We ran r2SCAN+rVV10 shifted to the HSE06 gap on C15H10BrFO2S in P-1 and found that its photon energy hν at the 1 per micron onset of direct absorption is 3.51 eV, its theoretical blueshift of the absorption onset from the bandgap is 0.06 eV, its photon energy hν at the 10 per micron onset of direct absorption is 3.56 eV, its optical absorption coefficient for vertical transitions at a wavelength of 589 nm is 0.00 per μm and its ideal solar conversion efficiency of a 0.5 micron thick PV cell without phonon-assisted absorption is 1.2 %.
When AgPtF6 in C2/m is calculated with HSE06, the theoretical minimum direct band gap is 1.53 eV.